Calculated properties

When an oxygen vacancy near the a-SiO₂/β-Ga₂O₃(2̄01) interface (3.1 Å into the amorphous SiO2 from interface 2, at a site bonded to 2 Si) is calculated with HSE06 (remark: one site in one model; includes a wider rearrangement of the stack; its rebonding leaves an atom further out short of a bond; not converged with the cell's size; this method missed its lab check; includes rebonding), the mass-weighted displacement ΔQ between charge states +2 and 0 is 29.1 amu^½ Å.
When Sc–N bond cleavage in Sc(OH)F(H₂O)-NHSc(OH)₂(H₂O) (a cluster model of ScN) by OH⁻ in aqueous solution (3 further explicit waters, etchant at 1 mol/L, hydrolysis) is calculated with LC-ωPBE-D3(BJ)/SMD//B3LYP-D4 (remark: this method missed its lab check; the change with temperature is unreliable; the metal has fewer neighbors than in many solids, so may react far more easily than its film; the metal may hold too few waters; ωB97M-V's barriers on metals are below measured ones; forms with a further bridge, which can be much lower, were left out), the log10 k (Eyring, per bond, k in s⁻¹, 80 °C, 1 M etchant) is 6.1.
We ran HSE06 on Fe on Ga's site next to interstitial F in wurtzite GaN [P63mc] (net spin 3 μB at charge +1 and 4 μB at charge 0, in a metastable form at charge +1) (remark: the same atoms are lower as another defect; the pair isn't bound at some charges; one charge would lose its carrier to a band) and found that its (0/1+) charge transition level above the VBM is -0.02 eV and its (0/1+) charge transition level below the CBM is 3.24 eV.
When Ti migration by the interstitial mechanism in IrO2 [P42/mnm] is calculated with r2SCAN (remark: not checked against measurements; a structure wasn't relaxed in its final electronic state), the diffusion barrier along [001] is 0.08 eV, the migration energy for three-dimensional diffusion is 1.58 eV and the transition-state solution energy of Ti, highest saddle, vs. elemental bulk Ti is -2.08 eV.
When an N atom (bonded to 3 Si at 1.71 to 1.78 Å; 4.8 Å from the defect's centre; 5.3 Å into the amorphous Si3N4 from the interface at the N face (000-1) of GaN) at an N vacancy (charge 0; spin moment 1 μB; 5.1 Å into the amorphous Si3N4 from the interface at the Ga face (0001) of GaN) in a stack of Si₃N₄/GaN stack with interfaces on the polar GaN faces is calculated with HSE06 ΔSCF (remark: atoms' shifts narrowly missed their lab check; one small model of the interface; the mean of any spin-split line; includes a wider rearrangement of the stack; atoms move off their sites; a lower structure may be missing; includes this model's interface dipole), the ΔBE(N 1s) vs. the interior average of defect-free GaN is -0.16 eV.
We ran collision-limit rate theory on PBE0-D3(BJ)//ωB97X-D3(BJ) on the protonolysis reaction In(NH₂)₂Cl(g) + NH₃(g) → In(NH₂)₃(g) + HCl(g) (remark: the same calculation in ωB97M-V missed its lab check on rates; no saddle was found, and the real rate may be far lower) and found that its log10 of the upper-bound bimolecular rate constant in cm³/(molecule·s) at 100 °C (high-pressure limit) is -26.0, its log10 of the upper-bound bimolecular rate constant in cm³/(molecule·s) at 200 °C (high-pressure limit) is -22.5, its log10 of the upper-bound bimolecular rate constant in cm³/(molecule·s) at 300 °C (high-pressure limit) is -20.1 and its log10 of the upper-bound bimolecular rate constant in cm³/(molecule·s) at 400 °C (high-pressure limit) is -18.5.
When an O atom (neighbours Ga at 1.82 Å (which has 4 O), In at 2.12 Å (6 O), In at 2.15 Å (6 O)) in amorphous In-Ga oxide (In:Ga = 1:2) (defect-free, quenched sample 6) is calculated with LAK ΔSCF on r2SCAN geometries (remark: not checked against measurements; a learned potential made the glass), the O 1s binding energy relative to the average for oxygen in the defect-free film is -0.75 eV.
When an O atom (bonded to 1 H at 0.96 Å, 1 Al at 1.91 Å and 1 In at 2.11 Å; bonded to the added H; 0.6 Å into the amorphous In3GaZn2O8 from the interface) at an In vacancy with added 2 H (charge -1; 2.0 Å into the amorphous In3GaZn2O8 from the interface) in a stack of a-Al₂O₃-coated a-In₃GaZn₂O₈ is calculated with HSE06 (remark: one small model of the interface), the IAO partial charge on O in the ground state is -0.80 e.
When the first intermediate in the aqueous cleavage of the Si-Si bond of SiH2(NH2)-SiH3 (a cluster model of silicon-rich nitride) by OH⁻ (3 further explicit waters, etchant at 1 mol/L, associative path; at this point: adduct) is calculated with ωB97M-V/SMD//B3LYP-D4, the Wiberg index of the scissile Si–Si bond to the leaving group is 0.92, the IAO partial charge of the central Si is 0.87 e, the IAO atomic charge on the departing Si atom is 0.27 e and the WBI of the newly formed Si–O bond is 0.40.
We ran TASK on r2SCAN geometries on Br_S-doped wurtzite CdS (P63mc, 1.39% of S sites, 2.8×10²⁰ cm⁻³) (periodic array of neutral dopants, at the undoped r2SCAN+rVV10 lattice, no spin-orbit coupling) (remark: not checked against measurements) and found that its free electrons per dopant is 1.
When a vacuum-separated Hf₀.₅Zr₀.₅O₂ (100) slab containing 4 cation planes and constructed from the non-centrosymmetric orthorhombic structure (space group Pca2_1) (polar axis c, Hf and Zr in alternate planes, with 2 × (O replaced by 2 F) on each face per 26 Å² cell) is calculated with HSE06 on r2SCAN+rVV10 geometries (remark: not checked against measurements; the bare film is only metastable), the E_sub per substitution of 2 F for one O on the pristine slab, using HF and producing H₂O (negative when energetically favoured) is -1.990 eV and the shift in bulk-based ionization potential from the bare-slab value (averaged over both surfaces) is 1.74 eV.
We ran r2SCAN+rVV10//rev-vdW-DF2 on Rh(C2H4)2(acac) adsorbed on Rh(211) precovered with 5.6 Al per nm² (1.78 nm² cell, acac: acetylacetonate) (remark: the same calculation in rev-vdW-DF2 missed its lab check on clean surfaces; it may split as it lands; the slab's lower magnetic state isn't used) and found that its adsorption energy E_ads (negative = bound) is -3.13 eV.
We ran ωB97M-V/SMD//B3LYP-D4 with no outer waters on the aqueous [Bi(NO₃)₂(H₂O)₄]⁺ ion (distorted dodecahedral, singlet, ligand bound by 4 O; ligand, in any protonation state: nitrate) and found that its minimum Wiberg bond index between Bi and the ligand's O atoms is 0.19, its max WBI(Bi–O) to the ligand is 0.20, its Bi–Ow Wiberg bond index (min) is 0.26 and its highest WBI among the Bi–H2O bonds is 0.27.
We ran r2SCAN+rVV10 on a free-standing HfO₂ slab (parent phase: tetragonal P42/nmc, orientation: (110), cation layers: 6) (indexed on a 3.6 × 3.6 × 5.2 Å cell, with 2 × (O added as a peroxide) on each face per 26 Å² cell) (remark: not checked against measurements; it may have no barrier to the lower form; only metastable) and found that its surface energy per unit area (mean of both faces, relative to the crystal and free O2 at 0 K) is 2.02 J/m2, its E_rel w.r.t. monoclinic P21/c bulk and O₂(g) at 0 K is 673.3 meV per cation, its energy relative to the most stable structure found for this film is 46 meV per cation and its magnitude of the vacuum potential step across the slab is 0.01 eV.
When the etch step *NiBr + *Br → NiBr2(g) (the Ni is an adatom, and takes Br from the terrace) on Ni(111) with 1.2×10¹⁴ cm⁻² Br adsorbed on the terrace (0.83 nm² cell) is calculated with transition-state theory on r2SCAN+rVV10 (remark: not checked against measurements; a higher saddle may lie on the way; the products lie above the transition state), the log10 of the first-order rate constant k (s⁻¹) for crossing the barrier at 25 °C is 11.0, the log10 of the first-order rate constant k (s⁻¹) for crossing the barrier at 250 °C is 11.7 and the log10 of the first-order rate constant k (s⁻¹) for crossing the barrier at 600 °C is 12.0.
When the aqueous Ge–Si oxidation reaction between H₂O₂ and the GeH₂F–SiH₃ molecular cluster model of SiGe (3 further explicit waters, etchant at 1 mol/L, an alternative to the lowest path found, multistep oxidation) is calculated with ωB97M-V/SMD//B3LYP-D4 (remark: this method missed its lab check; ωB97M-V's barriers for Ge and SiGe are far above those from measured etch rates), the Gibbs free energy barrier at 25 °C (largest rise from the reactants or any preceding minimum) is 109.5 kJ/mol.
When a neutral Al atom on Si's site in H-covered Si(001)-2×1 (2.36 nm² cell) is calculated with r2SCAN+rVV10 (remark: a state is metallic, and so sensitive to the k-mesh), the Hirshfeld charge of the Al atom (in the second atomic layer) is 0.06 e, the Hirshfeld charge of the Al atom (in the fourth atomic layer (between the dimer rows)) is 0.05 e and the Hirshfeld charge of the Al atom (in the ninth atomic layer) is 0.05 e.
When the gas-phase abstraction Rh(MeCp)(chd) + F → Rh(cyclo[C(CH2)CHCHCHCH])(chd) + HF (chd: 1,3-cyclohexadiene) is calculated with ωB97M-V//ωB97X-D3(BJ), the Eckart tunneling correction factor for the highest transition state at 100 °C is 1, the Eckart tunneling correction factor for the highest transition state at 200 °C is 1, the Eckart tunneling correction factor for the highest transition state at 300 °C is 1 and the Eckart tunneling correction factor for the highest transition state at 400 °C is 1.
When the reaction IrCp(CO)2* + O* → Ir(CO)2* + cyclo[CH(O)CHCHCHCH]* on Ir(100) is calculated with harmonic transition-state theory on r2SCAN+rVV10//rev-vdW-DF2 (remark: the same calculation in rev-vdW-DF2 missed its lab check on barriers; an adsorbate's ring lies on the surface, and has nearly left its metal; a much lower path may exist), the base-10 logarithm of the per-site forward rate constant in s⁻¹ at 200 °C and unit coverages is -4.4, the base-10 logarithm of the per-site forward rate constant in s⁻¹ at 300 °C and unit coverages is -1.2 and the base-10 logarithm of the per-site forward rate constant in s⁻¹ at 400 °C and unit coverages is 1.1.
We ran r2SCAN on the silicon–bismuth complex (Si_Ge–Bi_Ge) in diamond-cubic germanium [No. 227] (at the measured lattice, charge +1, atom: Ge with 3 Ge at 2.44 Å and 1 Bi at 2.69 Å, 2.7 Å from the defect) and found that its ground-state Bader charge of Ge is -0.01 e and its Bader charge difference Δq of Ge (defective minus pristine crystal) is -0.01 e.
We ran rev-vdW-DF2//r2SCAN+rVV10 on the reaction OH* + H2S → SH* + H2O (surface group's replacement) on hydroxylated beta-Ga₂O₃ (010) surface with 5.8 terminal and 5.8 bridging OH groups per square nanometre (1.37 nm² cell) (remark: not checked against measurements) and found that its precursor-state adsorption energy before reaction (negative = bound) is -0.51 eV, its overall reaction energy, from separated reactants to separated products is -0.15 eV, its reaction energy from separated reactants to adsorbed products, before desorption is -0.56 eV and its E_des (product) is 0.41 eV.
We ran r2SCAN on cleavage on the (110) plane of BAs [F-43m] (cut between atomic planes 1.69 Å apart, with B and As outermost on both sides) and found that its tensile stress across the cleavage plane when rigidly opened by 1.4 Å is 18.9 GPa, its tensile stress across the cleavage plane when rigidly opened by 1.9 Å is 7.70 GPa, its tensile stress across the cleavage plane when rigidly opened by 2.6 Å is 2.11 GPa and its tensile stress across the cleavage plane when rigidly opened by 3.6 Å is 0.37 GPa.
When the P21/c monoclinic phase of ZrO₂ with Ge dopants on 6.25% of cation sites and Sn co-dopants on 6.25% (stress-free, one quasi-random Zr28Ge2Sn2O64 cell) is calculated with HSE06 on r2SCAN+rVV10 geometries (remark: not checked against measurements), the computed bandgap (counting any defect levels) is 5.19 eV.
When the scandium–oxygen complex (Sc_Si–O_C) in 4H-carborundum (on the hexagonal site of C and the quasi-cubic site of Si, net spin 1 μB at charge 0 and 0 μB at charge -1) is calculated with HISS (remark: from an extrapolated curve; such barriers missed their lab check, and real ones can be far lower), the classical thermal barrier for hole capture from the 1D configuration-coordinate model, starting charge state -1 is 2.44 eV.
We ran PBEsol + Landauer transport on S at the Σ3 STGB (boundary plane (111), tilt axis [11̄0]) in bcc W (interstitial, 5.75 solute atoms per nm²) (remark: the same calculation in r2SCAN missed its lab check on pure metals' clean boundaries; the solute changed the boundary's structure; the functionals differ widely on the added resistance; may not be converged) and found that its solute-induced increase in specific grain boundary resistance is 0.21 fΩ m², its area-normalized resistance is 1.62 fΩ m², its 1 − T̄ (T̄ = mean electron transmission probability) is 60.2 % and its area-normalized Landauer conductance is 0.3707 ×10¹⁵ S/m².
When an O atom (bonded to 3 Ga at 1.83 to 2.17 Å) in amorphous In-Ga oxide (In:Ga = 1:5) (defect-free, quenched sample 4) is calculated with LAK on r2SCAN geometries (remark: such values missed their lab check; a learned potential made the glass), the ¹⁷O quadrupole coupling C_Q (eQV_zz/h) is 4.41 MHz.
When bismuth at the boron position (Bi_B) in cubic boron nitride is calculated with DD-RSH-CAM (remark: not converged with the cell's size), the ZPL position for hole capture by a center of charge +1 is 3.30 eV, the E_rel (h⁺ capture at q = +1) is 0.61 eV, the mean phonon energy of the q → q + 1 hole-capture transition with q = +1 is 131 meV, the lower-bound Huang-Rhys factor for capture of a hole by the defect with charge +1 is 4.7, the classical activation barrier to radiationless hole capture at a centre of charge +1 is 2.96 eV and the vertical emission energy for radiative hole capture by the +1 state is 2.69 eV.
When a free-standing (101) film of 6 cation layers cut from tetragonal (P42/nmc) ZrO2 (indexed on a 3.6 × 3.6 × 5.2 Å cell, with 2 H2O taken up on each face, doped with 1 Ti for Zr per 45 Å² cell, dopants in the middle layers) is calculated with LDA on r2SCAN+rVV10 geometries (remark: not checked against measurements), the E_sol (from rutile TiO₂, releasing m-ZrO₂) is 0.315 eV per Ti.
When polar orthorhombic (Pca21) HfO₂ with Er on 6.25% of the cation sites and compensating vacancies on 1.56% of the O sites ((001) film at -2% biaxial strain, one quasi-random Hf30Er2O63 cell, lowest unconstrained path found for polarization reversal in 32 formula units) is calculated with HSE06 on r2SCAN+rVV10 geometries (remark: not checked against measurements; the path passes a structure below both polar states), the polarization switching barrier is 31.1 meV per formula unit.
We ran harmonic transition-state theory on optB88-vdW//rev-vdW-DF2 on the dissociation of adsorbed SiH₄ into adsorbed SiH₃ and H on I-precovered Mo(321) (6.3 I atoms per nm²) (1.11 nm² cell) (remark: the same calculation in rev-vdW-DF2 missed its lab check on clean surfaces' barriers) and found that its log10 kb (s⁻¹ per site, unit coverages) at 300 °C is 4.9 and its log10 of the reactive sticking coefficient at 300 °C, neglecting site blocking by the layer is 0.0.
We ran r2SCAN with half a core hole on an O atom (neighbours Ga at 1.82 Å (which has 4 O), Ga at 1.95 Å (4 O), Zn at 1.99 Å (4 O)) in amorphous gallium-zinc oxide (5:1 Ga:Zn) (defect-free, quenched sample 6, 1 eV broadening, energy scale calibrated to ZnO's measured peak) (remark: not checked against measurements; a learned potential made the glass) and found that its absolute height of the 1st of 4 peaks in the oxygen K-edge absorption spectrum is 1.10 Mb, its oxygen K-edge photoabsorption cross section at peak 2 of 4 is 1.02 Mb, its σ_peak (O K-edge XAS, peak 3 of 4) is 0.82 Mb and its σ_peak (O K-edge, peak 4 of 4) is 0.53 Mb.
We ran rev-vdW-DF2 on the band of the antisymmetric Ge-H stretch of GeH3 bonded to Si (4 modes per cell) at the reacting site after the step Ge2H6(g) → GeH3* + GeH3* (at an adatom and the nearest rest atom (bare Si and bare Si)) on bare Si(111)-2×2 with adatoms (1.5 nm² cell) (remark: not checked against measurements; the product may have lower forms) and found that its IR band intensity per simulation cell (electric field along the surface normal) is 0.7 km/mol.